First-principles data

Within LAK on r2SCAN geometries, an O atom (bonded to 2 In and 2 Ga at 1.90 to 2.54 Å) in In-Ga-Zn oxide (amorphous, 3:2:1 metal atomic ratio) (no defects, quench #7) (remark: such values missed their lab check; a learned potential made the glass) is found to have a ¹⁷O quadrupole coupling C_Q (eQV_zz/h) of -2.75 MHz. An O atom (bonded to 2 In and 2 Zn; 2.95 Å from the defect) at interstitial H (charge -1; as H on metal; nearest metals Zn at 1.7 Å, In at 1.9 Å, In at 2.7 Å, In at 3.1 Å and In at 3.2 Å) in amorphous In-Zn-O with In:Zn = 2:1 was studied in LAK on r2SCAN geometries (remark: such values missed their lab check; a learned potential made the glass; usually not the lowest form at this charge), where its ¹⁷O quadrupole coupling C_Q (eQV_zz/h) equals 2.96 MHz. An O atom (bonded to 4 In; 2.54 Å from the defect) at an O vacancy (charge 0; the missing O was bonded to 4 In; nearest metals In at 1.7 Å, In at 2.0 Å, In at 2.5 Å, In at 2.9 Å and Zn at 3.7 Å) in In-Ga-Zn oxide (amorphous, 10:1:1 metal atomic ratio) was studied in LAK on r2SCAN geometries (remark: such values missed their lab check; a learned potential made the glass; the sign means little, as η is near 1), where its ¹⁷O quadrupole coupling C_Q (eQV_zz/h) equals -1.62 MHz. An O atom (bonded to 2 In and 1 Ga; 3.11 Å from the defect) at an O vacancy with one H 3.6 Å away (charge -1; as H on metal; the missing O was bonded to 3 In; the metals nearest to the vacant site are Ga at 1.7 Å, In at 1.7 Å, In at 2.3 Å, In at 3.1 Å and In at 3.1 Å) in In-Ga-Zn oxide (amorphous, 3:1:1 metal atomic ratio) was studied in HSE06 on r2SCAN geometries (remark: such values missed their lab check; a learned potential made the glass; it may ionize in a larger cell; metals trap two of the electrons, and in HSE06 such forms are almost never as stable as charge +1), where its ¹⁷O quadrupole coupling C_Q (eQV_zz/h) equals 5.31 MHz. An O atom (bonded to 2 Ga and 1 Zn; to 3 Ga and 1 Zn without the defect; 2.68 Å from the defect) at an O vacancy (charge 0; the missing O was bonded to 1 In, 1 Ga and 1 Zn; nearest metals In at 2.3 Å, Zn at 2.3 Å, Ga at 2.6 Å, Ga at 2.6 Å and Zn at 3.2 Å) in In-Ga-Zn oxide (amorphous, 1:4:1 metal atomic ratio) was studied in r²SCAN (remark: such values missed their lab check; a learned potential made the glass; it may ionize in a larger cell; includes a lasting rearrangement of the glass), where its ¹⁷O quadrupole coupling C_Q (eQV_zz/h) equals 5.20 MHz and its quadrupolar asymmetry parameter η<sub>Q</sub> equals 0.35. An O atom (bonded to 1 In and 3 Zn at 1.98 to 2.33 Å) in amorphous In-Zn oxide (In:Zn = 1:2) (defect-free, quenched sample 5) was studied in r2SCAN with semicore states (remark: such values missed their lab check; a learned potential made the glass), where its ¹⁷O quadrupole coupling C_Q (eQV_zz/h) equals 3.57 MHz. Within r2SCAN with semicore states, an O atom (bonded to 2 In and 1 Zn at 1.89 to 2.12 Å) in amorphous In-Zn-O with In:Zn = 1:1 (no defects, quench #6) (remark: such values missed their lab check; a learned potential made the glass) is found to have a ¹⁷O quadrupole coupling C_Q (eQV_zz/h) of 4.00 MHz. An O atom (bonded to 2 In and 2 Zn; 3.14 Å from the defect) at an O vacancy holding one H (charge +1; as H on metal; the missing O was bonded to 2 In and 2 Zn; nearest metals Zn at 1.9 Å, Zn at 2.2 Å, In at 2.4 Å, In at 2.4 Å and Zn at 3.1 Å) in amorphous In-Zn oxide (In:Zn = 1:3) was studied in LAK on r2SCAN geometries (remark: such values missed their lab check; a learned potential made the glass), where its ¹⁷O quadrupole coupling C_Q (eQV_zz/h) equals 3.58 MHz.